First-principles data

- Cu_6/α-cristobalite SiO₂(101), F coverage 4.9 per nm², unreacted with the surface: r²SCAN+rVV10 (remark: this method missed its lab check) energy of the heaped or upright form less the flat-lying form -0.11 eV
- Ir 3-atom cluster supported on TiN(111) with a complete NH layer occupying the next layer of N sites, unreacted with the surface: RPBE (remark: the same calculation in r2SCAN+rVV10 missed its lab check; rests on an intact structure that is metastable against reacting with the surface; an idealized termination; the flat form isn't level) energy of the heaped or upright form less the flat-lying form -0.71 eV